Simulation summary

compound	symmetry	system	method	remark	result	experimental value
CaNiGe2 (calcium nickel germanide)	#63	(110) surface plane, spin-restricted	DFT (r2SCAN)	-	γ_surf 0.94 J/m2	-
SrIrO4 (strontium iridium oxide)	#15	-	DFT (r2SCAN)	-	B0 74 GPa	-
rhombohedral YOF	#166	-	Boltzmann equation in r²SCAN	-	fraction of the phonon thermal conductivity carried by interband tunneling at 300 K (r2SCAN BTE) 5.00 %; anisotropy factor κ_lat(max)/κ_lat(min) at T = 300 K from the BTE with the r2SCAN meta-GGA 1.45; lowest principal lattice thermal conductivity at 300 K from the phonon Boltzmann equation with r2SCAN force constants 5.85 W/m·K; r2SCAN BTE mode-averaged phonon linewidth normalized by frequency at 300 K 2.60 %; κl,avg at T = 300 K (r²SCAN) 7.59 W/m·K	-
MgCd2ZnTe4 (magnesium cadmium zinc telluride)	#82	(001) surface plane	r²SCAN+rVV10	-	γ_surf 0.55 J/m2	-
garnet-type Ga3Na3Te2O12	-	-	r²SCAN with independent particles and HSE06's gap	-	Abbe value 37.7	-
SrZnGe2	Cmcm	-	DFT (r2SCAN)	-	density 5.60 g/cc; energy relative to competing phases 19 meV atom⁻¹; cohesive energy Ec 3.21 eV/atom; total density of states (TDOS) at EF 0.26 per eV per atom	-
HfPd intermetallic	#63	-	DFT (r2SCAN)	-	intermediate principal plasma energy normalized to the largest 0.89; solar absorptance αs (flat surface) 42 %; luminous transmittance in daylight (10 nm film) 29 %; localized surface plasmon resonance quality factor −ε1/ε2 at 633 nm 0.17; reflectance (633 nm) 54 %; absolute reflectance anisotropy between polarizations at 633 nm 13 points	-
Sc3Te4 (scandium telluride)	#160	-	rev-vdW-DF2	-	magnetic moment 0.00 μB per atom	-
Bi2Ge3O9	#176	-	r²SCAN+rVV10	-	B0 58 GPa	-
chalcopyrite MgSiAs2	#122	temperature: 300	hybrid DFT (HSE06)	-	lattice thermal conductivity along the most conductive direction at 300 K from the Boltzmann transport equation with HSE06 20.07 W/m·K; orientation-averaged phonon thermal conductivity at 300 K excluding phonon-isotope scattering (BTE with the HSE06 hybrid functional) 20.25 W/m·K; relative contribution of four-phonon processes to the scattering of heat-carrying modes at 300 K, from the Boltzmann transport equation with HSE06 10.5 %; mean free path above which phonons carry half of the heat at 300 K (Boltzmann transport, HSE06) 228.6 nm; κL along a at 300 K (HSE06, BTE) 20.07 W/m·K; phononic thermal conductivity κph parallel to the crystallographic b axis at 300 K from the BTE at the HSE06 level 20.07 W/m·K	-
In2Ga	I4/mcm	(101) surface	r²SCAN+rVV10	-	γ_surf 0.60 J/m2	-
Ba3Lu4O9 (barium lutetium oxide)	#146	-	r²SCAN, of the electrons alone, at long wavelengths	-	Δn 0.035; n 2.007	-
Ba2TaS4 (barium tantalum sulfide)	#139	(110) surface plane	r²SCAN+rVV10	-	γ_surf 0.67 J/m2	-
SrZnBi2 intermetallic	#139	(105) surface plane	DFT (PBEsol)	-	γ_surf 0.51 J/m2	-
LuYGa6 intermetallic	#194	-	r²SCAN, from the optical spectrum	-	ħω_p (Drude) 5.13 eV	-
Co2ZrO6 (cobalt zirconium oxide)	#162	double counting: following, bands: pbesol, kelvin: 600, wavelength: 5000	PBEsol+DMFT at 600 K with no U on the anions	-	calculated paramagnetic-state gap in the dynamical mean-field theory calculation of optical properties 0.0 eV; DMFT reflectance at 5000 nm 78 %; absorption coefficient at a wavelength of 5000 nm from dynamical mean-field theory 17.8 per μm; DMFT optical conductivity integrated up to 0.5 eV, normalized to the band-structure value 90 %; solar-weighted absorptance of a smooth, flat surface from dynamical mean-field theory 66.7 %; T_vis of a 10 nm metal film from DMFT 48 %	-
Ca3VN3 (calcium vanadium nitride)	#63	-	DFT (r2SCAN)	-	proportion of the positive part of the thermal expansion coefficient α at 300 K cancelled by phonons with Grüneisen parameter γ < 0, from the r2SCAN functional 0.00 %; mean linear thermal expansion coefficient at 300 K within the full quasi-harmonic approximation (r2SCAN) 11.5 ppm/K; adiabatic-to-isothermal elastic relaxation strength at 300 K with the r2SCAN meta-GGA 14.19 parts per thousand	-
tetragonal WSi2	#139	-	revTPSS	-	formation enthalpy -0.50 eV/atom	formation enthalpy -0.318 eV/atom (C11 tetragonal)
MnAs2O6	#162	-	DFT (r2SCAN)	-	density 5.32 g/cc; energy relative to competing phases -15 meV atom⁻¹; cohesive energy Ec 4.42 eV/atom	-
TaGeSi	#153	-	the Boltzmann equation for a metal (on r²SCAN's electron-phonon coupling, with PBEsol's spin-orbit correction)	-	r2SCAN electron mean free path at 300 K, including any spin-orbit correction 5.5 nm; ρph(300 K) from r2SCAN with any SOC correction 46.29 μΩ-cm; r2SCAN square-wire resistivity ρ (w = 8 nm, T = 300 K, any SOC correction included) 49.8 μΩ-cm; r2SCAN Drude scattering time τ of electrons at 300 K, including any SOC correction 8.1 fs; ratio of the resistivity along the least conductive direction to that along the most conductive 1.42; intrinsic (phonon-limited) resistivity along the easy transport direction at 300 K 37.22 μΩ-cm	-
inverse spinel Fe2NiO4	#91	temperature: 300	Boltzmann equation in the hybrid HSE06	-	mean relative phonon linewidth at 300 K (BTE, HSE06) 1.42 %; off-diagonal fraction κOD/κL at 300 K from phonon Boltzmann transport at the HSE06 level 2.81 %	-
NdNiCl	P-3m1	-	hybrid DFT (HSE06)	4f levels left out	calculated minimum direct band gap 0.56 eV	-
InTe2 (indium telluride)	#63	-	DFT (r2SCAN)	-	magnetic moment 0.00 μB per atom	-
GdRhTe (gadolinium rhodium telluride)	#216	-	DFT (r2SCAN)	without scattering by spins	lattice thermal conductivity along the a axis at 300 K from the Boltzmann transport equation with r2SCAN 4.86 W/m·K; b-axis lattice thermal conductivity at 300 K from the Boltzmann transport equation with r2SCAN 4.86 W/m·K; c-axis κ_lat at 300 K from first-principles Boltzmann transport (r²SCAN) 4.86 W/m·K; isotopically pure average lattice thermal conductivity at 300 K (r2SCAN, BTE) 4.95 W/m·K; κL along the highest-κ direction at 300 K (r2SCAN, BTE) 4.86 W/m·K	-